First-principles data

Compound	Space group	System	Functional	Result	experimental value
Pd2Pt7AuAg	Cm	-0.5% biaxial strain in the (010) plane	DFT (r2SCAN)	lattice parameter a 14.33 Å; lattice parameter b 3.944 Å; unit cell dimension c 6.243 Å; density 18.29 g/cc; ⟨d_NN⟩ 2.756 Å; minimum first-shell distance around Pt 2.747 Å	-
In3AlNAs3	P3m1	-	DFT (r2SCAN)	lattice parameter a 4.040 Å; unit cell dimension c 13.34 Å; density 5.372 g/cc; ⟨d_NN⟩ 2.404 Å	-
CrBi4Te7	C2/m, no. 12	-0.8% biaxial strain parallel to (010)	DFT (PBEsol)	lattice parameter a 13.92 Å; lattice parameter b 4.345 Å; unit cell dimension c 12.96 Å; density 7.804 g/cc; ⟨d_NN⟩ 2.926 Å; minimum first-shell distance around Te 2.682 Å	-
PtNi8	I4/mmm, no. 139	-	DFT (r2SCAN)	lattice parameter a 7.525 Å; unit cell dimension c 3.549 Å; density 10.99 g/cc; ⟨d_NN⟩ 2.448 Å	-
CsBrCl2	P63/mmc, no. 194	+1% biaxial strain parallel to (0001)	hybrid DFT (HSE06)	lattice parameter a 5.766 Å; unit cell dimension c 14.56 Å; density 2.248 g/cc; ⟨d_NN⟩ 2.679 Å; minimum first-shell distance around Br 2.387 Å; maximum first-shell Br–neighbour separation r_max 2.387 Å	-
HgRhF6	R-3	-	DFT (r2SCAN)	lattice parameter a 5.147 Å; unit cell dimension c 14.64 Å; density 6.193 g/cc; ⟨d_NN⟩ 1.965 Å	a = 5.133 Å (LiSbF6 type)
RuPt4NiSi4	Amm2	-	DFT (r2SCAN)	lattice parameter a 7.345 Å; lattice parameter b 3.187 Å; unit cell dimension c 12.19 Å; density 12.25 g/cc; ⟨d_NN⟩ 2.436 Å; minimum first-shell distance around Ru 2.390 Å	-
TaSn4S7Se3	P3m1, no. 156	-	r²SCAN+D3(BJ)	lattice parameter a 3.648 Å; unit cell dimension c 30.11 Å; density 5.345 g/cc; ⟨d_NN⟩ 2.577 Å	-